{"formula": "Ta2W2Mo(10-11)", "sg": "#166", "case": "11.3 Å thick", "xc": "DFT-r2SCAN", "work function [eV]": 3.81}
{"formula": "La2Pd4AuSb3", "sg": "C222", "xc": "DFT-r2SCAN", "electronic DOS in a window of about ±0.4 eV centered on the Fermi energy [states/eV per atom]": 0.419}
{"formula": "LaAu2Zn2", "sg": "#139", "case": "Mg_Zn, on 1 of 10 sublattice sites", "xc": "r²SCAN+SOC", "substitution energy E_sub [eV]": -0.25}
{"formula": "Sr3ZnTaNbO9", "sg": "#156", "xc": "SCAN+rVV10", "remark": "doubtful: it includes the strain energy of another functional's geometry", "mixing enthalpy with respect to P-3m1 Sr3ZnTa2O9 and P-3m1 Sr3ZnNb2O9 [meV per atom]": -0.043}
{"formula": "Ti5InBi2(100)", "sg": "#140", "case": "10.6 Å thick", "xc": "DFT-PBEsol", "work function [eV]": 4.17}
{"formula": "CoPd2(001)", "sg": "#139", "case": "16.6 Å thick", "xc": "DFT-HSE06", "electronic DOS in a window of about ±0.2 eV centered on the Fermi energy [states/eV per atom]": 0.287, "near-E_F spin polarization [%]": -21.45, "max. atomic spin moment m_s [μB]": 2.460}
{"formula": "Cr4AlTe8", "sg": "F-43m", "xc": "DFT-r2SCAN", "length of lattice vector a [Å]": 11.32, "crystal density [g/cm^3]": 5.748, "average nearest-neighbor distance [Å]": 2.673, "minimum interatomic distance [Å]": 2.636}
{"formula": "TiCoAgAl(110)", "sg": "#99", "case": "4.0 Å thick", "xc": "SOGGA", "remark": "doubtful: it includes the strain energy of another functional's geometry", "specific surface energy [J m⁻²]": 1.80}